* Ba3MgSn3 (Pmmn): DFT-r2SCAN volume 37 Å³/atom